## NaICl2 (P63/mmc)
PBEsol+D3(BJ) results
cell volume per atom: 29.5 Å³ per atom

## Ba4SiGeS4Se4 (Pm), +1.5% axial strain in the [010] direction
PBEsol results
remark: without LO-TO splitting
highest optical phonon frequency at Γ: 508 cm-1

## Ca2CN2I2 (C2/m)
HSE06 results
computed Eg: 5.02 eV

## Cu2TaMg (P4/mmm)
PBEsol results
lowest optical phonon frequency at Γ (imaginary shown as negative): 138.7 cm-1
phonon contribution to the basal-plane electrical resistivity at 300 K: 13.62 μΩ cm
300 K lattice-scattering resistivity along c: 28.15 μΩ cm
dimensionless electron–phonon coupling λel-ph: 0.671
electronic mean free path at T = 300 K: 6.269 nm

## AuAgMg2Ba (I4mm)
r²SCAN results
bulk resistivity at room temperature: 15.1 μΩ cm

## SrNi2Si2 (I4/mmm), -3.6% biaxial strain in the (001) plane
HSE06 results
lowest optical phonon frequency at Γ (imaginary shown as negative): 134.5 cm-1

## Zn2Hg2CdTe5 (Imm2)
r²SCAN results
remark: without LO-TO splitting
highest optical phonon frequency at Γ: 177 cm-1

## Mo2YLaB2N2 (P4mm)
PET-OMat-S (machine-learned potential) results
ΔHf: -0.87 eV atom⁻¹

## CuMnSe2 (P-4m2)
rVV10 results
compression modulus: 30 GPa

## In4GaAs4Sb (I-4m2), +1.5% biaxial strain in the (001) plane, other dimensions held
PBEsol results
lowest optical phonon frequency at Γ (imaginary shown as negative): 36.10 cm-1

## Zn2Hg2BeSe5 (I-4m2)
PBEsol results
cell volume per atom: 23.6 Å³ per atom

## MoRu2Ni (P-6m2)
PBEsol results
ΔHf: 0.13 eV atom⁻¹

## ZnCd2BeTe4 (R3m)
PET-MAD-S 1.6 (machine-learned potential) results
remark: without LO-TO splitting
highest optical phonon frequency at Γ: 465 cm-1

## AgSr2LiO4 (P4/mmm)
rVV10 results
cell volume per atom: 14.2 Å³ per atom

## Y2Rh2PbSi (Imma)
r²SCAN+SOC results
cell volume per atom: 21.0 Å³ per atom

## Ru2Pt (P-62m)
LDA results
cell volume per atom: 13.6 Å³ per atom

## BGa4P4Sb (R3m)
r²SCAN results
calculated density: 4.425 g/cm^3
nearest-neighbor distance averaged over all atoms: 2.324 Å
a: 3.832 Å
cell parameter along the c axis: 47.40 Å
average nearest-neighbor distance at the 4-coordinate B site: 2.281 Å

## Al2Te5 (I4/m)
PET-OMAD-S+D3(BJ) (machine-learned potential) results
orientation-averaged phonon thermal conductivity at 300 K: 2.779 W/(m·K)
lattice contribution to the thermal conductivity normal to the c axis at 300 K: 2.696 W/(m·K)
c-axis lattice thermal conductivity at 300 K: 2.943 W/(m·K)
direction-averaged lattice contribution to the thermal conductivity at 300 K with every element isotopically pure: 2.824 W/(m·K)

## Al3PtTa2 (R-3m)
EAM (force field) results
remark: doubtful: it relaxed to a cell whose proportions differ from the given one's by over 8%; without LO-TO splitting
highest optical phonon frequency at Γ: 432 cm-1

## Ba2Cu2STeSe (Cm), -1% biaxial strain in the (001) plane
HSE06 results
lowest optical phonon frequency at Γ (imaginary shown as negative): 57.95 cm-1

## RuNb2Ti2 (R-3m)
HISS results
remark: without LO-TO splitting
highest optical phonon frequency at Γ: 278 cm-1

## RuTi3CN (Amm2)
HISS results
electronic DOS in a window of about ±0.2 eV centered on the Fermi energy: 0.402 states/eV per atom

## Ga3Sb3Te4Se2 (P-1)
SOGGA results
cell volume per atom: 26.1 Å³ per atom

## NbSc2LiO6 (R3), (0001) biaxial strain, ε∥ = +4.5%, ε⊥ = 0
LDA results
computed direct band gap: 3.557 eV

## Lu2AlGaN4 (C2/m)
r²SCAN results
average nearest-neighbor distance at the 6-coordinate Lu site: 2.301 Å

## AgAu (Pmmn)
r²SCAN results
a: 2.927 Å
b-axis lattice constant: 4.782 Å
cell parameter along the c axis: 4.989 Å
calculated density: 14.50 g/cm^3
nearest-neighbor distance averaged over all atoms: 2.886 Å

## TlRbCs3Br5 (P1)
HSE12s results
G_VRH: 5.66 GPa
Young's modulus (Voigt–Reuss–Hill average): 14.59 GPa
highest zone-center phonon frequency of the computed cell: 84.36 cm-1
energy of mixing ΔE_mix (reference states: Cs4TlBr5 and Rb4TlBr5, both in space group I4): 2.989 meV atom⁻¹
Poisson's ratio from the Hill-averaged bulk and shear moduli: 0.288
longitudinal wave velocity of the polycrystalline aggregate: 2.194 km s⁻¹

## GaAlCu4S6 (Cm)
PBEsol results
lowest optical phonon frequency at Γ (imaginary shown as negative): 70.26 cm-1

## Hg2Cd2SeTe3 (P3m1)
PBEsol results
C44: 11.15 GPa
Poisson's ratio from the Hill-averaged bulk and shear moduli: 0.360
longitudinal wave velocity of the polycrystalline aggregate: 2.970 km s⁻¹
polycrystalline shear wave velocity: 1.388 km s⁻¹
Debye characteristic temperature from elastic data: 145.2 K

## LaEr2Al (P4/mmm), on the lattice of LaEr2In
PBEsol results
net magnetization: 1.24 μ_B/atom

## Al3V2 (P4/m)
PBEsol results
cell volume per atom: 14.1 Å³ per atom

## V4Ni5ZnO16 (C2/m)
MACE-MPA-0 (machine-learned potential) results
polycrystalline shear wave velocity: 3.605 km s⁻¹
Debye characteristic temperature from elastic data: 533.0 K